Calculated properties

MnMo3Ga4 (space group P4/mmm) was studied in rMS-RPBEl (remark: not the ground state), where its magnetization M equals 0.46 μ_B/atom.
Within GGA-PBEsol, In3Al2N4As (space group Imm2) (-0.8% biaxial strain in the (001) plane) is found to have a mean atomic volume of 15.3 A^3/atom.
Within PET-OMat-S (machine-learned potential), CoSc2O (space group R-3m) (-2% uniaxial strain along [0001]) is found to have a total energy per atom referenced to zero strain of 2.892 meV/atom and a uniaxial normal stress (compression negative) of -2.974 GPa.
In₅AlP₄As₂ (space group P3m1) was studied in SevenNet-l3i5 (machine-learned potential), where its mean atomic volume equals 26.5 A^3/atom.
Within GGA-PBEsol, MoCo₃ (space group R3̄m) (with the lattice vectors of TaCo₃) is found to have a magnetization M of 0.20 μ_B/atom.
MgAlInGeO₆ (space group R3) was studied in MACE-MPA-0 (machine-learned potential), where its ΔEf equals -2.34 eV per atom.
CoNi3Cu2 (space group P3m1) (+1.2% uniaxial strain along [11-20]) was studied in PBEsol+DMFT, where its maximum dynamically screened moment of a d shell in the paramagnetic state equals 1.031 μB, its instantaneous d-shell moment (maximum over sites) equals 1.686 μB and its mass enhancement factor equals 2.301.
Within r2SCAN+D3(BJ), Ta₂MoTe₃S₃ (space group Cm) is found to have a ΔEf of -0.75 eV per atom.
SrCu (space group I4/mmm) was studied in r²SCAN, where its mass per unit volume equals 3.840 g/cm^3, its average nearest-neighbor distance equals 2.738 Å, its unit-cell parameter a equals 11.03 Å, its unit-cell edge length c equals 4.301 Å and its smallest separation between any copper atom and another atom equals 2.364 Å.
SnGe5 (space group P21/m) was studied in GFN1-xTB (tight binding), where its mean atomic volume equals 25.5 A^3/atom.
Mg₃Al₂SiO₈ (space group Cm) ((010) in-plane biaxial strain of +0.5%) was studied in GGA-PBEsol, where its mean atomic volume equals 10.0 A^3/atom.
Within GGA-PBEsol, ScAuSn (space group P6₃/mmc) is found to have a lowest Γ-point phonon frequency excluding acoustic modes (imaginary reported as negative) of -37.42 cm⁻¹.
Within HSE12s, ZrGe (zirconium monogermanide) (space group F4̄3m) is found to have a computed band gap of 0.48 eV. Measurements on ZrGe (Pnma) find a band gap of 0 eV (metallic, no gap).
Within r2SCAN+SOC, Cu₅Au₂Al (space group I4/mmm) is found to have an electronic density of states near the Fermi level (within about 0.2 eV) of 0.281 states/eV per atom.
K₂PdF₃I (space group Amm2) was studied in HSE, where its computed lowest direct band-gap energy E_dir equals 1.748 eV.
LaTlSeTe (space group P6̄m2) ((0001) in-plane biaxial strain of -1.6%) was studied in r²SCAN, where its total energy per atom referenced to zero strain equals 3.574 meV/atom and its mean in-plane stress σ∥ (positive = tensile) equals -1.002 GPa.
Within DFT-LDA, SrCu₂O₂ (space group I4₁/amd) is found to have a direction-averaged hole mass mh (harmonic mean) of 0.731 mₑ.
Ni₅Au₂Sb (space group I4/mmm) was studied in MACE-MPA-0 (machine-learned potential), where its mean atomic volume equals 13.8 A^3/atom.
C₄N₅Te₃ (space group P1̄) (under 4.5 GPa) was studied in PBEsol+D3, where its electronic density of states near the Fermi level (within about 0.4 eV) equals 0.185 states/eV per atom.
Sr₂Mn₄Si₃Ge (space group Amm2) (under 8 GPa) was studied in HSE, where its electronic density of states near the Fermi level (within about 0.2 eV) equals 0.399 states/eV per atom, its spin polarisation near the Fermi level equals 2.73 % and its highest spin magnetic moment among all atomic sites equals 3.454 μB.
Within GGA-PBEsol, WCo₄Ir₄ (space group Cm) is found to have an electronic density of states near the Fermi level (within about 0.2 eV) of 1.187 states/eV per atom, a spin polarisation near the Fermi level of -11.26 % and a highest spin magnetic moment among all atomic sites of 0.819 μB.
Within r²SCAN, CsPo (space group Pbam) ((001) in-plane biaxial strain of +2%) is found to have a mean atomic volume of 49.9 A^3/atom.
SrMg₃PbN₄ (space group Cm) was studied in GGA-PBEsol, where its isotropic shear modulus μ (Hill approximation) equals 32.20 GPa, its Hill Young's modulus EH equals 86.44 GPa, its Poisson's ratio (Voigt–Reuss–Hill average) equals 0.342, its vL (polycrystal) equals 5.002 km/s and its isotropic aggregate VS equals 2.450 km/s.
Zr₄SSe₆Te (space group P3m1) was studied in BEEF-vdW, where its electronic density of states near the Fermi level (within about 0.4 eV) equals 0.223 states/eV per atom.